Calculated properties

Crystal & Space group & Method & Maximum atomic magnetic moment μ_max [Bohr magnetons] & J_s [T] & abs(P(E_F)) [%] & Ferromagnetic stabilization energy relative to the lowest competing magnetic order [meV per magnetic atom] \\
\hline
Ba₂CO₃Re & Immm, no. 71 & r²SCAN & 0.45 & 0.00 & 0.00 & -9 \\